Zr2CS MAX phase (P63/mmc), +1.2% biaxial strain in the (11-20) plane by PW91 → density of states within about 0.2 eV of the Fermi level 0.207 states/eV per atom
ZrNb2MoN4 (P-3m1), (11-20) plane strained biaxially by +2% by PBEsol → density of states within about 0.2 eV of the Fermi level 0.361 states/eV per atom, mean in-plane stress, positive in tension 12.46 GPa
MnCoP (P-62m), -1.2% biaxial strain in the (0001) plane by PBE → density of states within about 0.2 eV of the Fermi level 0.562 states/eV per atom, spin polarisation near the Fermi level -47.09 %, largest spin moment on one atom 2.651 μB, energy relative to the unstrained cell 3.889 meV/atom, mean in-plane stress, positive in tension -4.574 GPa
CuGaO2 (P4mm) by r²SCAN → density of states within about 0.2 eV of the Fermi level 0.344 states/eV per atom, mean Fermi velocity 5.311 10⁵ m/s
Cd2CuO3 (Immm), (100) plane strained biaxially by -0.5% by PBEsol → density of states within about 0.2 eV of the Fermi level 0.139 states/eV per atom, energy relative to the unstrained cell 0.753 meV/atom, mean in-plane stress, positive in tension -1.852 GPa
LaB6 (Pm-3m), at p = 6 GPa by LDA → density of states within about 0.2 eV of the Fermi level 0.129 states/eV per atom
TaMnP (P4/nmm), on the lattice of VMnP by AM05 → density of states within about 0.2 eV of the Fermi level 0.702 states/eV per atom, spin polarisation near the Fermi level -31.76 %, largest spin moment on one atom 0.826 μB
Pt2CoNiSi4 (Pm), at p = 12 GPa by r²SCAN → density of states within about 0.2 eV of the Fermi level 0.239 states/eV per atom
Cd3InPAs2 (P-6m2), in the unit cell of Zn3InPAs2 by PBE → density of states within about 0.2 eV of the Fermi level 0.342 states/eV per atom
CuAl3 (Pm-3m) by PBEsol → density of states within about 0.2 eV of the Fermi level 0.359 states/eV per atom, mean Fermi velocity 12.04 10⁵ m/s, shear modulus (Hill average) 39.52 GPa, Young's modulus (Hill average) 104.9 GPa, energy relative to the C2/m structure 17.15 meV/atom, Poisson's ratio (Hill average) 0.327
cubic perovskite BaPbO3 by optB88-vdW (remark: doubtful) → density of states within about 0.2 eV of the Fermi level 0.156 states/eV per atom
dhcp Al, starting from the P63/mmc structure by PBE → density of states within about 0.2 eV of the Fermi level 0.404 states/eV per atom, mean Fermi velocity 13.04 10⁵ m/s, shear modulus (Hill average) 31.19 GPa, Young's modulus (Hill average) 82.43 GPa, elastic constant C11 126.5 GPa, elastic constant C12 55.14 GPa [experimental value: Al (Fm-3m): Young's modulus = 70.6 GPa; Al (fcc, Fm-3m): shear modulus = 26 GPa]
Ti7Nb2 (P-6m2) by LDA → density of states within about 0.2 eV of the Fermi level 1.320 states/eV per atom
Cu3Au-type Pt3Zn by PW91 → density of states within about 0.2 eV of the Fermi level 0.849 states/eV per atom, mean Fermi velocity 4.500 10⁵ m/s
LiNiOS (R3m), at 16 GPa by PBE → density of states within about 0.2 eV of the Fermi level 0.511 states/eV per atom, mean Fermi velocity 2.988 10⁵ m/s
NiFe (P2/m) by vdW-DF-cx → density of states within about 0.2 eV of the Fermi level 0.822 states/eV per atom, spin polarisation near the Fermi level -58.63 %, largest spin moment on one atom 2.662 μB [experimental value: Fe0.5Ni0.5 (alloy, Fm-3m): ordered moment = 2.6 μB (for Fe, neutron diffraction and magnetometry)]
Hf2ZrTiN4 (Cm), (001) plane strained biaxially by +1.6% by PBE → density of states within about 0.2 eV of the Fermi level 0.396 states/eV per atom, energy relative to the unstrained cell 8.689 meV/atom, mean in-plane stress, positive in tension 7.938 GPa
Ir2Co3Ni (C2/m), +1.2% strain applied along the [001] axis by PBE → density of states within about 0.2 eV of the Fermi level 1.285 states/eV per atom, spin polarisation near the Fermi level -20.40 %, largest spin moment on one atom 1.659 μB
HfZrTi2Si4 (Pmmm) by optB86b-vdW → density of states within about 0.2 eV of the Fermi level 0.531 states/eV per atom
CuPdNiGa (F-43m) by LDA → density of states within about 0.2 eV of the Fermi level 0.544 states/eV per atom, mean Fermi velocity 5.537 10⁵ m/s
MnFe2 (Fmmm), -1.5% biaxial strain in the (001) plane by PBEsol → density of states within about 0.2 eV of the Fermi level 1.164 states/eV per atom, mean Fermi velocity 3.179 10⁵ m/s, spin polarisation near the Fermi level 37.57 %, largest spin moment on one atom 2.001 μB, energy relative to the unstrained cell 7.461 meV/atom, mean in-plane stress, positive in tension -7.860 GPa
β-Ti3Au (Pm-3n), (001) plane strained biaxially by +0.8% by PBEsol → density of states within about 0.2 eV of the Fermi level 0.971 states/eV per atom, energy relative to the unstrained cell 1.577 meV/atom, mean in-plane stress, positive in tension 2.388 GPa
LiInOTe (Pmm2) by r²SCAN (remark: doubtful: it relaxed to a cell whose proportions differ from the given one's by over 8%) → density of states within about 0.2 eV of the Fermi level 0.184 states/eV per atom, mean Fermi velocity 3.988 10⁵ m/s
Hf2Ta3N5 (R-3m), on the lattice of Hf2W3N5 by LAK → density of states within about 0.2 eV of the Fermi level 0.340 states/eV per atom